First-principles data

Compound, Space group, Functional, Remark, Result
CdFeF4, Cmmm, r2SCAN+U, -, largest atomic magnetic moment 3.46 μB; saturation magnetization 0.00 T; FM stabilisation energy against the most favourable competing order -1 meV per magnetic atom
Pr2Tc2O7, Fd-3m, r²SCAN, 4f moments left out, largest atomic magnetic moment 1.71 μB; saturation magnetization 0.00 T; FM stabilisation energy against the most favourable competing order -66 meV per magnetic atom
cobalt indium fluoride CoInF₃, Pm-3m, r2SCAN+U, -, largest atomic magnetic moment 2.65 μB; saturation magnetization 0.00 T; FM stabilisation energy against the most favourable competing order -41 meV per magnetic atom
copper nickel sulfide Cu₃Ni₂S₁₂, P2/m, r2SCAN+rVV10, the magnetic order is undecided, largest atomic magnetic moment 0.89 μB; saturation magnetization 0.07 T; magnitude of the spin polarisation P at the Fermi energy 22 %; FM stabilisation energy against the most favourable competing order 2 meV per magnetic atom